First-principles data

* rutile tin(IV) oxide, defect pair of an indium substitutional on tin and an aluminum substitutional on tin, charge -1, spin 1/2, about Cs symmetry, nucleus: Sn with 6 O at 2.05 to 2.07 Å, 4.83 Å from the atom with the most spin: HSE06 (remark: the isotropic part lacks core polarization) isotropic ¹¹⁹Sn hyperfine coupling constant A_iso 11.7 MHz, axial component b of the tin-119 hyperfine tensor (A∥ = A_iso + 2b) 0.41 MHz